First-principles data

C11b Cr<sub>2</sub>Al (I4/mmm), substitutional Ir on the Cr site, sublattice concentration 1/18 | r2SCAN | unit cell dimension a: 2.922 angstrom | unit-cell edge length c: 8.724 angstrom | average bond length at the dopant site (4 nearest neighbors): 2.507 angstrom | per-atom volume change ΔV/V<sub>0</sub>: 0.557 %
PbSe<sub>2</sub> (I4/mcm), substitutional Er on the Pb site, sublattice concentration 1/8 | PBEsol | unit cell dimension a: 6.355 angstrom | unit-cell edge length c: 7.665 angstrom | average bond length at the dopant site (8 nearest neighbors): 2.986 angstrom | per-atom volume change ΔV/V<sub>0</sub>: -1.490 %
Ti<sub>2</sub>InS (R3m) | r2SCAN | unit cell dimension a: 3.363 angstrom | unit-cell edge length c: 21.67 angstrom
Cu<sub>2</sub>ZnSiSe<sub>2</sub>Te<sub>2</sub> (Fmm2) | r2SCAN | unit cell dimension a: 8.096 angstrom | b-axis lattice constant: 8.220 angstrom | unit-cell edge length c: 11.45 angstrom
Tl<sub>6</sub>SI<sub>4</sub> (P4/mnc), substitutional Te on the I site, sublattice concentration 1/16 | r2SCAN | unit cell dimension a: 9.298 angstrom | unit-cell edge length c: 9.791 angstrom | average bond length at the dopant site (6 nearest neighbors): 3.365 angstrom | per-atom volume change ΔV/V<sub>0</sub>: -0.858 %
B2 TiRu (Pm-3m), Rh substituting for Ti, 1 in 16 | r2SCAN | unit cell dimension a: 3.064 angstrom | average bond length at the dopant site (8 nearest neighbors): 2.708 angstrom | per-atom volume change ΔV/V<sub>0</sub>: -0.307 %
ZnGa<sub>2</sub>SiAs<sub>4</sub> (I-42m), substitutional In on the Ga site, sublattice concentration 1/10 | r2SCAN | unit cell dimension a: 5.659 angstrom | unit-cell edge length c: 11.17 angstrom | average bond length at the dopant site (4 nearest neighbors): 2.598 angstrom | per-atom volume change ΔV/V<sub>0</sub>: 1.171 %
MnAgIn<sub>2</sub>Te<sub>4</sub> (I-42m), substitutional Mo on the Mn site, sublattice concentration 1/4 | r2SCAN | unit cell dimension a: 6.590 angstrom | unit-cell edge length c: 12.81 angstrom | average bond length at the dopant site (4 nearest neighbors): 2.669 angstrom | per-atom volume change ΔV/V<sub>0</sub>: 0.193 %
Sc<sub>6</sub>P<sub>2</sub>As<sub>3</sub>Sb (P-1), substitutional Te on the As site (site 1 of 2), sublattice concentration 1/9 | r2SCAN | unit cell dimension a: 3.903 angstrom | b-axis lattice constant: 7.824 angstrom | unit-cell edge length c: 8.708 angstrom | average bond length at the dopant site (6 nearest neighbors): 2.854 angstrom | per-atom volume change ΔV/V<sub>0</sub>: 1.393 %
Pb<sub>2</sub>CdSnS<sub>4</sub> (Pmm2) | r2SCAN | unit cell dimension a: 4.067 angstrom | b-axis lattice constant: 5.865 angstrom | unit-cell edge length c: 8.220 angstrom
Pt<sub>2</sub>Ni<sub>3</sub> (I4/mmm), substitutional Cu on the Pt site, sublattice concentration 1/10 | r2SCAN | unit cell dimension a: 2.661 angstrom | unit-cell edge length c: 17.63 angstrom | average bond length at the dopant site (12 nearest neighbors): 2.678 angstrom | per-atom volume change ΔV/V<sub>0</sub>: -1.034 %
ZrV2O7 (Pa-3), Pd substituting for Zr, 1 in 4 | r2SCAN | unit cell dimension a: 8.810 angstrom | average bond length at the dopant site (6 nearest neighbors): 1.950 angstrom | per-atom volume change ΔV/V<sub>0</sub>: -3.469 %